DFT results

tetragonal Sn2ZnLu in #129, at the r2SCAN equilibrium geometry by PBEsol + Boltzmann transport with a constant mean free path (remark: the same calculation in r2SCAN missed its lab check) -> apparent carrier density from the size of the mean Hall coefficient at 295 K 2.62 ×10²² cm⁻³, Hall mobility at 295 K per nm of mean free path 1.72 cm²/(V s)
K3Au5In in Imma, r2SCAN structure, axes a < c < b by LAK + Boltzmann transport with a constant mean free path (remark: the same calculation in r2SCAN missed its lab check) -> apparent carrier density from the size of the mean Hall coefficient at 295 K 0.671 ×10²² cm⁻³, Hall mobility at 295 K per nm of mean free path 2.37 cm²/(V s)
orthorhombic AlPtLu in #62, geometry optimized at the r²SCAN level, axis convention b < a < c by r2SCAN + spin-orbit coupling + Boltzmann transport with a constant mean free path (remark: the same calculation in r2SCAN missed its lab check; the mean Hall coefficient's sign depends on the scattering that is assumed) -> apparent carrier density from the size of the mean Hall coefficient at 295 K 22.3 ×10²² cm⁻³, Hall mobility at 295 K per nm of mean free path 0.137 cm²/(V s)
gamma2-Zn13Co, DFT structure at the r2SCAN level, a axis longest and c shortest by HSE06 + Boltzmann transport with a constant mean free path (remark: the same calculation in r2SCAN missed its lab check) -> apparent carrier density from the size of the mean Hall coefficient at 295 K 2.53 ×10²² cm⁻³, Hall mobility at 295 K per nm of mean free path 1.32 cm²/(V s)
NbReSi in P-62m, r2SCAN structure by r2SCAN + spin-orbit coupling + Boltzmann transport with a constant mean free path (remark: the same calculation in r2SCAN missed its lab check; so anisotropic that a polycrystal's value can lie far from the mean) -> apparent carrier density from the size of the mean Hall coefficient at 295 K 4.01 ×10²² cm⁻³, Hall mobility at 295 K per nm of mean free path 0.828 cm²/(V s)
orthorhombic titanium diphosphide (TiP2) in #62, geometry optimized at the r²SCAN level, axis convention b < a < c by PBEsol + Boltzmann transport with a constant mean free path (remark: the same calculation in r2SCAN missed its lab check; so anisotropic that a polycrystal's value can lie far from the mean) -> apparent carrier density from the size of the mean Hall coefficient at 295 K 0.557 ×10²² cm⁻³, Hall mobility at 295 K per nm of mean free path 3.11 cm²/(V s)
orthorhombic Y4C5 in #55, r²SCAN geometry, c < a < b setting by r2SCAN + spin-orbit coupling + Boltzmann transport with a constant mean free path (remark: the same calculation in r2SCAN missed its lab check) -> apparent carrier density from the size of the mean Hall coefficient at 295 K 4.04 ×10²² cm⁻³, Hall mobility at 295 K per nm of mean free path 0.727 cm²/(V s)
cubic Ni2Sc in #227, at the r2SCAN equilibrium geometry by r2SCAN + Boltzmann transport with a constant mean free path (remark: this method missed its lab check; the bands' parts of the mean Hall coefficient nearly cancel, so unequal scattering could change even its sign) -> apparent carrier density from the size of the mean Hall coefficient at 295 K 12.1 ×10²² cm⁻³, Hall mobility at 295 K per nm of mean free path 0.369 cm²/(V s)
LaRhGe3 in I4mm, r2SCAN structure by r2SCAN + Boltzmann transport with a constant mean free path (remark: this method missed its lab check; the bands' parts of the mean Hall coefficient nearly cancel, so unequal scattering could change even its sign) -> apparent carrier density from the size of the mean Hall coefficient at 295 K 3.31 ×10²² cm⁻³, Hall mobility at 295 K per nm of mean free path 0.964 cm²/(V s)
ScGe2 in Cmcm, r2SCAN structure, axes c < a < b by PBEsol + Boltzmann transport with a constant mean free path (remark: the same calculation in r2SCAN missed its lab check; so anisotropic that a polycrystal's value can lie far from the mean) -> apparent carrier density from the size of the mean Hall coefficient at 295 K 3.30 ×10²² cm⁻³, Hall mobility at 295 K per nm of mean free path 1.49 cm²/(V s)
hexagonal Re7B3 in #186, at the r2SCAN equilibrium geometry by LAK + Boltzmann transport with a constant mean free path (remark: the same calculation in r2SCAN missed its lab check) -> apparent carrier density from the size of the mean Hall coefficient at 295 K 7.30 ×10²² cm⁻³, Hall mobility at 295 K per nm of mean free path 0.531 cm²/(V s)
Heusler InPt2Sc, at the r2SCAN equilibrium geometry by r2SCAN + Boltzmann transport with a constant mean free path (remark: this method missed its lab check; the lattice has imaginary phonons at 295 K in one or more functionals; the bands' parts of the mean Hall coefficient nearly cancel, so unequal scattering could change even its sign) -> apparent carrier density from the size of the mean Hall coefficient at 295 K 16.2 ×10²² cm⁻³, Hall mobility at 295 K per nm of mean free path 0.400 cm²/(V s)
orthorhombic In7SrK2 in #63, r2SCAN-relaxed structure, a < b < c by r2SCAN + Boltzmann transport with a constant mean free path (remark: this method missed its lab check) -> apparent carrier density from the size of the mean Hall coefficient at 295 K 1.02 ×10²² cm⁻³, Hall mobility at 295 K per nm of mean free path 1.44 cm²/(V s)
MnP-type iridium monosilicide, geometry optimized at the r²SCAN level, axis convention b < a < c by PBEsol + Boltzmann transport with a constant mean free path (remark: the same calculation in r2SCAN missed its lab check; the lattice has imaginary phonons at 295 K in one or more functionals; so anisotropic that a polycrystal's value can lie far from the mean) -> apparent carrier density from the size of the mean Hall coefficient at 295 K 1.09 ×10²² cm⁻³, Hall mobility at 295 K per nm of mean free path 3.45 cm²/(V s)
tetragonal Ir2LaAs2 in #129, at the r2SCAN equilibrium geometry by HSE06 + Boltzmann transport with a constant mean free path (remark: the same calculation in r2SCAN missed its lab check) -> apparent carrier density from the size of the mean Hall coefficient at 295 K 2.06 ×10²² cm⁻³, Hall mobility at 295 K per nm of mean free path 1.42 cm²/(V s)
hexagonal AlNiLu in #189, at the r2SCAN equilibrium geometry by LAK + Boltzmann transport with a constant mean free path (remark: the same calculation in r2SCAN missed its lab check; so anisotropic that a polycrystal's value can lie far from the mean) -> apparent carrier density from the size of the mean Hall coefficient at 295 K 17.8 ×10²² cm⁻³, Hall mobility at 295 K per nm of mean free path 0.302 cm²/(V s)